DFT results

| Crystal | Symmetry | Theory | Result |
|---|---|---|---|
| C4H12Br4FeN | F-43m | rVV10 | mh* (harmonic average over directions) 1.057 m0; Hill-averaged shear modulus GH 5.02 GPa; VRH-averaged elastic modulus E 12.97 GPa; elastic stiffness c11 18.11 GPa; elastic stiffness c12 6.63 GPa; elastic stiffness c44 4.58 GPa |
| Ruddlesden–Popper Ba3Hf2S7 | I4/mmm | r2SCAN meta-GGA | mh* (harmonic average over directions) 0.816 m0 |